rhombohedral Bi(01-12) on top of monoclinic NiWO4(010)
functional: r2SCAN+rVV10
shortest distance across: 3.26 Å
interface dipole: -0.785 eV

P21/c Ca3WO6(001) on Pm-3m SrTiO3(110), fit 2
functional: r2SCAN+rVV10 with HSE06 band edges
valence offset (film less substrate): -1.20 eV
conduction offset (film less substrate): 0.0832 eV

orthorhombic Y3Ge4(001)/cubic GaN(110)
functional: r2SCAN+rVV10 with HSE06 band edges
remark: this method failed a lab check: a barrier's change between two metals on one substrate
electron barrier: 1.11 eV
hole barrier: 1.89 eV

P-3m1 Nd2O3(0001) on P63/m Si3N4(0001)
functional: r2SCAN+rVV10 with HSE06 band edges
remark: 4f levels left out
valence offset (film less substrate): -2.14 eV
conduction offset (film less substrate): -2.66 eV